Calculated properties

According to SevenNet-l3i5 (machine-learned potential), monoclinic BiInS$_{2}$ (space group C2/m) has a wavenumber of the lowest-lying optical phonon at the Brillouin zone centre (negative if imaginary) of 22.78 cm^-1. According to MACE-MPA-0 (machine-learned potential), ScNbO4 (space group C2/c) has a wavenumber of the lowest-lying optical phonon at the Brillouin zone centre (negative if imaginary) of 122.5 cm^-1.